DFT results

formula & experiment & theory & remark & ν$_{TO}$(Γ) [cm-1] \\
\hline
ZnO & zone-centre TO phonon = 380 cm⁻¹ (wurtzite, A1, bulk sample, Raman spectroscopy) & HSEsol & the highest polar mode's & 415 \\